crystal & space group & method & remark & result \\
\hline
cubic BaTiO3 & Pm-3m, no. 221 & optB88-vdW & doubtful & hole eff. mass (directional harmonic avg.) 1.116 m_0 \\
Y4SeS2 & R-3m, no. 166 & HSE & - & volume 24.0 Å3/atom \\